r2SCAN on r2SCAN+rVV10 geometries run on bare Ta(110), surface Ta atom (bonded to H and 10 Ta; level with the adsorbate-free surface's top heavy atom; one of 3 alike) beside reacted GeH4 (split into GeH (on Ta) and 3 × H (on Ta)), coverage 0.81 per nm² (remark: other products may be lower) finished: Bader effective charge of tantalum in the ground state = 0.06 e, Bader charge of Ta with the core hole (hole charge included) = -0.63 e, peak-to-peak variation of the initial-state tantalum 4f7/2 shift among like atoms = 0.14 eV
r2SCAN on r2SCAN+rVV10 geometries run on bare θ-TaN(0001), ending in Ta, surface Ta atom (bonded to 3 N, and to 2 O of the adsorbate; level with the adsorbate-free surface's top heavy atom) beside reacted hexafluoroacetylacetone (enol) (split into C5HF6O2 (on Ta) and H (on Ta)), coverage 1.12 × 10¹⁴ cm⁻² (remark: the surface is metastable, as it has a lower form; other products may be lower) finished: Bader effective charge of tantalum in the ground state = 1.35 e, Bader charge of Ta with the core hole (hole charge included) = 0.81 e